We ran rev-vdW-DF2 on CH2OH adsorbed on Rh(111) precovered with 2.5 Me-amd per nm² (1.57 nm² cell, Me-amd: N,N'-dimethylacetamidinate) and found that its shortest bond from adsorbate C to surface Rh is 2.07 Å, its shortest bond from adsorbate O to surface Rh is 2.25 Å, its C-H bond length within the adsorbate is 1.10 Å, its C-O bond length within the adsorbate is 1.45 Å and its O-H bond length within the adsorbate is 0.99 Å.